DFT results

HSE06 run on Ba3P6O6N8 (P-3) finished: net spin moment = 0.00 Bohr magnetons per atom
r2SCAN run on Li2YbTl (Fm-3m) (remark: the magnetic order is undecided) finished: net spin moment = 0.06 Bohr magnetons per atom
r2SCAN run on KNb3S6 (P-3m1) (remark: the magnetic order is undecided) finished: net spin moment = 0.05 Bohr magnetons per atom
r2SCAN run on Sc3Ga3Al2O12 (Ia-3d) finished: net spin moment = 0.00 Bohr magnetons per atom